Simulation summary

BaRu2O4 in Pmmn, (010) surface | DFT (r2SCAN) | WF: 1.8 eV
Ba2BiF2 in #139, (101) facet | r²SCAN+rVV10 | WF: 3.2 eV
In3SnO6 in R-3, (0001) surface | DFT (r2SCAN) | WF: 4.0 eV
GeMo2Tc in #131, (221) facet | DFT-PBEsol | WF: 4.3 eV
HfZrO in Cmmm, (111) surface | DFT (r2SCAN) | WF: 3.2 eV
cubic Laves phase HfMo2, (100) facet | DFT (r2SCAN) | WF: 3.8 eV
Rh2Si in #189, (30-32) facet | DFT (r2SCAN) | WF: 4.6 eV
SbScTe in #129, (001) facet | DFT (r2SCAN) | WF: 5.5 eV
CaP2Rh2 in #139, (105) facet | DFT (r2SCAN) | WF: 3.5 eV
InSb2 in #164, (01-11) facet | DFT (r2SCAN) | WF: 4.2 eV
cubic rhenium trioxide, (110) facet | DFT (r2SCAN) | WF: 6.4 eV [experiment: ReO3 (Pm-3m): work function = 6.75 eV (polycrystalline thin film)]
Ta2VRe2 in P4/mmm, (105) surface | DFT (r2SCAN) | WF: 4.8 eV